revPBE+D3(BJ) predicts that a Sb dopant on a Te site in rhombohedral ordered CdSe0.5Te0.5 in R3m, #160 (biaxially strained by -1.2% in the (0001) plane ({111} in cubic notation), substituted fraction 1/7) (remark: doubtful: it includes the strain energy of another functional's geometry) has a substitution energy of 1.7 eV.
HSE06+D3(BJ) gives monoclinic N4OSTi4 in Cm, #8 a computed widest DOS gap near the Fermi level EF of 2.757 eV and a computed gap between the highest occupied and lowest unoccupied levels of 2.757 eV.
DFT (PBE) gives a neutral Al antisite on the P site in cubic ordered AlAs0.25P0.75 in P-43m, #215 (relative to the pure elements, supercell of 32 atoms) (remark: doubtful: it includes the strain energy of another functional's geometry) an E_f of 4.2 eV.
hybrid DFT (HSE06) predicts that AlNbN2Br2 in Pm has a computed VBM–CBM gap of 2.0 eV.